1. MoZrN$_{2}$ (space group P4/nmm, no. 129): r2SCAN+rVV10 electronic density of states near the Fermi level (within about 0.2 eV) 0.669 states/eV per atom
2. rock-salt LaTe, at p = 3 GPa: PBEsol room-temperature resistivity 20.9 micro-ohm cm; vs measured: LaTe (NaCl type, Fm-3m) at ambient pressure: resistivity 50 μΩ cm